Calculated properties

reduced-density amorphous InGaZnO₄ (ρ = 4.75 g cm⁻³), Zn atom (bonded to 4 O; 3.29 Å from the defect) at an O vacancy holding two H (charge 0; as two H on metals; the missing O was bonded to 2 In, 1 Ga and 1 Zn; nearest metals Zn at 2.0 Å, Ga at 2.4 Å, In at 2.5 Å, In at 2.5 Å and Ga at 3.3 Å) by r²SCAN (remark: such values missed their lab check; a learned potential made the glass) → ⁶⁷Zn C_Q 31.8 MHz, electric field gradient asymmetry parameter 0.39